At the harmonic transition-state theory on optB88-vdW//rev-vdW-DF2 level, Rh(C<sub>2</sub>H<sub>4</sub>)(a) → Rh(a) + C<sub>2</sub>H<sub>4</sub>(a) on the RhAl(110) surface terminated by both Al and Rh (remark: the same calculation in rev-vdW-DF2 missed its lab check on barriers) shows a log10 of the forward rate coefficient in s⁻¹ at 200 °C of 5.1, a log10 of the forward rate coefficient in s⁻¹ at 300 °C of 6.3, a log10 of the forward rate coefficient in s⁻¹ at 400 °C of 7.1 and a 300 °C reverse rate constant per site at unit coverages, log10(k/s⁻¹) of 9.5.
At the r2SCAN level, a defect pair of F replacing O and N replacing O in baddeleyite (zirconia) (energetically preferred configuration in each charge state) (remark: not checked against measurements) shows a relaxation volume ΔV<sub>rel</sub> of the 0 charge state of 2.4 Å3, a strain derivative of the formation energy in charge state 0 under tensile biaxial strain in the (001) plane of -35 meV/% and a strain derivative of the defect formation energy under uniaxial tension along [100], charge state 0 of -26 meV/%.
According to PBEsol, wurtzite AlN with Si on 18.8% of the cation sites and compensating vacancies on 6.25% of the cation sites (stress-free, one quasi-random Al36Si9N48 cell) has a static dielectric constant perpendicular to c at fixed strain of 8.48 and a c-axis static dielectric constant, strain-clamped of 10.49.
At the PBEsol level, the band of the Si-H stretch of SiH3 bonded to Sn (one mode per cell) at the reacting site after the step SiH4(g) → SiH3* + H* (at the two atoms of one dimer (bare Si and bare Sn)) on bare Si(001) slab with the (2×1) reconstruction (cell area 2.4 nm²) (remark: not checked against measurements; the product may have lower forms; rough, from few k-points) shows an IR intensity per cell summed over both in-plane directions of 43 km/mol.
According to PBE0-D3(BJ)//ωB97X-D3(BJ), the reactant-side complex (MoOF<sub>4</sub> + Si(NH<sub>2</sub>)<sub>4</sub> → MoO(NH<sub>2</sub>)F<sub>3</sub> + SiF(NH<sub>2</sub>)<sub>3</sub>, gas phase) (singlet; second reactant: a molecular model of an amino group; surface modeled: silicon nitride) (remark: not checked against measurements) has a H<sub>rel</sub> (298 K, separated reactants as zero) of -95.7 kJ mol⁻¹.
At the HSE06 level, a defect pair of P replacing Si and H at an interstitial site in 4H-silicon carbide (energetically preferred configuration in each charge state) (remark: the pair may not be bound; not checked against measurements) shows a trace of the relaxation volume tensor for q = +2, E<sub>F</sub> at the VBM of -0.4 Å3, a trace of the relaxation volume tensor for q = +2, E<sub>F</sub> at the CBM of 0.3 Å3, a strain derivative of the defect formation energy, dE_f/dε, for biaxial tension in the (001) plane, q = +2, E<sub>F</sub> at the VBM of -47 meV/%, a strain sensitivity of the defect formation energy under [100] uniaxial tensile stress, signed minimum over orientations (q = +2, Fermi level at VBM) of -44 meV/% and a formation energy change per unit tensile strain under [100] uniaxial stress, highest value over orientations, q = +2, E<sub>F</sub> at the valence band maximum of 1 meV/%.
At the DD-PBE0 level, interstitial hydrogen in amorphous indium gallium zinc oxide (In:Ga:Zn = 1:2:1) (Δμ = 0 relative to ½H<sub>2</sub>, E<sub>F</sub> = CBM, sample 5 with 171 atoms) (remark: a learned potential made the glass; not checked against measurements) shows a formation energy at the most stable site in charge state +1 of -0.20 eV and a formation energy E<sub>f</sub> at the most favorable site for charge -1, with the -1 state restricted to the hydride of -0.37 eV.
At the PBEsol on r2SCAN+rVV10 geometries level, a shorted capacitor of polar (Pca21) Hf0.5Zr0.5O2 (001) between Mo(110) electrodes (8 cation planes thick, ordered alloy, bcc Mo strained to fit the film, single domain, polarization counted from cubic fluorite, with Si in place of all the outermost cations at its top interface, polarized toward the top interface) (remark: not checked against measurements; an interface reacted) shows a normal component of the electric field within the film (negative if directed against the polarisation) of -3.5 MV/cm.